AgCrP2Se6 in C2, sheet, 1 layer by r2SCAN => highest spin magnetic moment among all atomic sites 3.084 μ_B
ZrTi3N4 in P4/mmm by PBEsol => unit-cell parameter a 3.055 Å, length of lattice vector c 8.596 Å, density 6.020 g/cm^3, average nearest-neighbor distance 2.088 Å, shortest interatomic distance 2.051 Å